formula; system; theory; remark; log10 of the binding constant at 25 °C
the aqueous equilibrium [V(H2O)6]³⁺ + C2H4O7P2⁴⁻ ⇌ [V(C2H5O7P2)(OH)(H2O)3]⁻ + 2 H2O; ligand, in any protonation state: 1-hydroxyethane-1,1-diphosphonate; ωB97M-V/C-PCM//B3LYP-D4 with no outer waters; the same calculation in ωB97M-V/SMD missed its lab check; 81.4